Simulation summary

1. P₃SSc₄ (Cmmm, no. 65): r²SCAN volume per atom 18.5 Å^3/atom
2. C₂₆H₈F₂N₄S₄ (P1̄, no. 2): r2SCAN+rVV10 shifted to the HSE06 gap principal index of refraction at λ = 589 nm with vibration direction 50° from c 0.98, RI at 589 nm (vibration direction 38° from b) 1.38, 589 nm refractive index along an indicatrix axis inclined at 38° to a 2.28